DFT results

Q: What does r2SCAN+D3(BJ) give for the (100) surface of Cs4RhO4 [I4/m] (17.2 Å film) (remark: not the ground state)?
A: The net magnetization is 0.33 μB/atom.

Task: estimate the PBEsol result for Mn8FeNi3As4 [P-43m].
Answer: net magnetization 1.02 μB/atom

Task: estimate the r2SCAN+D3(BJ) result for the (001) surface plane of VTaO4 [P2_1/c] (5.0 Å slab).
Answer: net magnetization 0.33 μB/atom

Task: estimate the HSE06 result for Co2Ni2InSb [P-6m2] (remark: not the ground state).
Answer: net magnetization 0.57 μB/atom

Task: estimate the TASK result for MnPd6Bi [P4/mmm].
Answer: net magnetization 0.63 μB/atom

Task: estimate the LDA result for the (110) surface plane of FePt2Zn [P4/mmm] (9.8 Å slab).
Answer: net magnetization 0.82 μB/atom

Task: estimate the r2SCAN result for MgFe4Sn6 [I-42m].
Answer: net magnetization 0.77 μB/atom

Q: What does BEEF-vdW give for UAg2Tl2Se4 [C2/m]?
A: The net magnetization is 0.22 μB/atom.